Calculated properties

Q: What does BEEF-vdW on rev-vdW-DF2 geometries give for an ordered monolayer of the phosphonic acid C11H25O3P (R-PO(OH)2 → RPO3H* + ½ H2, R = undecyl) on bare NiAl(110) (3.46 molecules per nm², 2 per cell) (remark: this kind of calculation missed its lab check; such changes were mostly too negative)?
A: The work-function modification Δϕ due to the coating is -1.62 eV.

Q: What does CCSD(T)//ωB97X-D3(BJ) give for the gas-phase dissociative ionization e⁻ + AlMe3(NMe3) → AlMe2(NMe3)⁺ + CH3 + 2 e⁻ (remark: not checked against measurements)?
A: The 0 K thermochemical threshold energy is 8.37 eV.

Q: What does LAK on r2SCAN geometries give for an O atom (bonded to 1 In, 1 Ga and 1 Zn; 2.02 Å from the defect) at interstitial H (charge -1; as a hydroxyl; nearest metals Ga at 2.3 Å, Zn at 2.5 Å, Zn at 2.8 Å, Ga at 2.9 Å and In at 2.9 Å) in amorphous In-Ga-Zn oxide (In:Ga:Zn = 2:3:1) (remark: such values missed their lab check; a learned potential made the glass; it may ionize in a larger cell; metals trap two of the electrons, and in HSE06 such forms are almost never as stable as charge +1)?
A: The nuclear quadrupole coupling constant C_Q of ¹⁷O is 3.85 MHz.

Task: estimate the r2SCAN on HSE06 geometries result for C on Al's site next to Zr on Al's site in α-Al2O3 in R-3c (charge -1, spin 1/2, about C1 symmetry, nucleus: O with 3 Al at 1.76 to 1.84 Å, 2.49 Å from the atom with the most spin) (remark: this charge is never the stable one; in a test radical the isotropic part was over 25% off the all-electron value).
Answer: ¹⁷O hyperfine coupling (Axx + Ayy + Azz)/3 -43.5 MHz and anisotropic ¹⁷O hyperfine coupling constant b (A∥ = a + 2b) -7.67 MHz

Task: estimate the hybrid DFT (HSE06) result for a Pd(i) center in alpha-tellurium dioxide (remark: a lower state may be missing; this method missed its lab check on levels).
Answer: zero-phonon line energy E_ZPL for capture of a hole by the defect with charge 0 2.17 eV, lattice relaxation energy for hole capture by the 0 charge state 1.33 eV, average phonon energy ⟨ħω⟩ for hole trapping at a defect of charge 0 35 meV, Huang–Rhys factor S (lower bound, hole capture, q = 0) 37.7, crossing-point barrier for nonradiative multiphonon hole capture by the center in charge state 0 0.13 eV and emission maximum assuming radiative hole capture by a center of charge 0 0.84 eV

Q: What does DFT (r2SCAN) give for a Rh(Hf) center in HZO in Pc (spin magnetic moments of 1 and 0 μB in charge states -4 and -5, respectively, metastable in charge state -4) (remark: it has rearranged away from the named sites; one charge is never the lowest (negative U); the host also self-traps holes; such barriers missed their lab check, and real ones can be far lower)?
A: The activation barrier for capture of a hole at charge -5, Marcus model is 1.49 eV.

Q: What does LAK on r2SCAN geometries give for 3C-SiC (F-43m) with Zn on 3.12% of the C sites (1.5×10²¹ cm⁻³) (periodic array of neutral dopants, at the undoped r2SCAN lattice, no spin-orbit coupling) (remark: not checked against measurements; the valence band edge is ill-defined)?
A: The calculated first moment of the majority-spin Zn p-derived in-gap band, measured from the VBM is 1.20 eV, the calculated E − EV at the bottom of the majority-spin Zn p gap level is 0.89 eV, the calculated highest energy of the majority-spin Zn p-like gap state above the top of the valence band is 1.46 eV, the electron occupancy of the spin-up (majority) Zn p level in the gap is 100 % and the fraction of the majority-spin Zn p in-gap state localized on Zn is 29 %.

Task: estimate the hybrid DFT (HSE06) result for Hf on Si's site next to Hf on Si's site in beta-Si3N4 in P63/m (in its lowest form at each charge) (remark: the supercell may bias an open shell's anisotropy; not checked against measurements).
Answer: defect level E(0/-1) − Ev, hydrostatic strain with ΔV/V₀ = -1.5% 4.180 eV, defect level E(0/-1) − Ev, hydrostatic strain with ΔV/V₀ = +1.5% 4.095 eV, (0/-1) charge transition level above the VBM at -2% biaxial strain in the (001) plane 4.227 eV, (0/-1) charge transition level above the VBM at +2% biaxial strain in the (001) plane 4.111 eV, (0/-1) charge transition level above the VBM at -1% strain under uniaxial stress along [100], most favorable defect orientation 4.126 eV and (0/-1) charge transition level above the VBM at +1% strain under uniaxial stress along [100], most favorable defect orientation 4.136 eV

Task: estimate the r2SCAN+rVV10 on r2SCAN geometries result for magnesium interstitial in amorphous Na2Si2O5 (q = +2, EF = Eg/2 above the VBM, average of the lowest-energy sites of all cells) (remark: not checked against measurements; a learned potential made the glass).
Answer: formation energy in the Mg-rich limit (bulk Mg reference) -3.01 eV and solution energy relative to a free magnesium atom -4.82 eV

Task: estimate the r2SCAN+rVV10 result for the etch step (*Ge)(*Si)GeH2 + H(g) → (*Ge)GeH3 + *Si• (H• breaking the Ge-Si back bond, from the Ge side; once the site has reacted with 1 H2) on Si0.5Ge0.5(100)-(2×1), with one H on each dimer atom (at a site with one Ge that starts bonded to H at 1.53, H at 1.54, Si at 2.39 and Ge at 2.43 Å, whose 2.39 Å bond breaks, 1.22 nm² cell) (remark: its k-points omit Γ, so the gap may be too wide; one random arrangement of the alloy).
Answer: slab HOMO energy vs. vacuum before the reaction step -5.07 eV and E_LUMO − E_vac of the slab before reaction -3.31 eV

Q: What does DFT (r2SCAN) give for interfacial Mn at coincident Rh(111)/TiN(001) (energetically preferred site, 1.00 nm² of interface per solute atom, 16:11 surface cells matched at 4.3°, mismatch strain of 2.4% and -0.8% taken up by TiN) (remark: an idealized interface, with no sites tried inside the TiN)?
A: The shortest Mn–Rh interatomic distance involving the solute is 2.61 angstrom, the Bader charge of the Mn solute is 0.91 e, the Hirshfeld-partitioned magnetic moment of solute Mn is 3.73 μ_B and the Mn solute Voronoi volume is 14.1 Å3.

Q: What does r2SCAN+rVV10 on rescaled r2SCAN geometries give for O at a vacancy trap on the Zr sublattice of zirconium disilicide in Cmcm (O neighboring 2 Si, incl. Zr vacancy formation, μ_O from H2O with H2 as product, μ_Zr from pure Zr) (remark: not checked against measurements)?
A: The solution energy E_sol excluding zero-point energy is 4.01 eV and the E_sol incl. r2SCAN ZPE is 3.79 eV.

Q: What does TASK on r2SCAN geometries give for cubic SrTiO3 (Pm-3m) with W on 3.7% of the Ti sites (6.2×10²⁰ cm⁻³) (periodic array of neutral dopants, at the undoped r2SCAN lattice, no spin-orbit coupling) (remark: not checked against measurements)?
A: The Ω_cell × rms electron–dopant matrix element Mkk′ for k and k′ 0.54 Å⁻¹ apart at 0.04 eV from the band edge is 98 eV Å³.

Task: estimate the HISS result for a missing oxygen atom with 2 added hydrogen atoms near the In0.5Ga0.5As(110)/Al2O3 interface (a-Al2O3 region, distance d = 0.3 Å from interface 1, Al2O3 on the top In0.5Ga0.5As(110) face) (remark: one site in one model; includes a wider rearrangement of the stack; the carrier is trapped on other atoms nearby; not checked against measurements).
Answer: total detachment energy of 2 H to free atoms at unchanged charge state +1 2.97 eV and binding energy vs. 2 free H atoms (bound if > 0), Fermi energy at the valence-band maximum of In0.5Ga0.5As 5.37 eV

Q: What does HSE06 on r2SCAN geometries give for a Zn atom (bonded to 5 O; 3.53 Å from the defect) at an O vacancy holding one H (charge +1; as H on metal; the missing O was bonded to 2 In and 2 Zn; nearest metals Zn at 1.9 Å, In at 2.0 Å, Zn at 2.3 Å, In at 2.4 Å and Ga at 3.4 Å) in a-InGaZnO4 cooled at a rate of 3 × 10¹² K/s (remark: such values missed their lab check; a learned potential made the glass)?
A: The ⁶⁷Zn C_Q is 17.9 MHz.

Task: estimate the DFT (r2SCAN) result for the Na(Cd)-Ag(Cd) associate in cadmium telluride (charge 0, Cs symmetry, local vibrational mode: the 4th highest of 4 found about its light atoms, mostly of atoms other than the defect's Na) (remark: may lie within the host's longitudinal optical band).
Answer: kinetic energy fraction of the mode localized on a Te atom near the defect 0.28, normalized kinetic energy distribution (KED) weight in the mode for a neighboring Ag atom 3.18 Å away from the defect's Na 0.16, kinetic energy fraction of the mode localized on a Cd atom near the defect 0.09, fraction of the mode's kinetic energy localized on the defect's Na atom 0.04, kinetic energy distribution (KED) fraction for one tellurium atom 3.40 Å from the defect's sodium 0.03 and kinetic energy distribution (KED) fraction for one tellurium atom 3.41 Å from the defect's sodium 0.03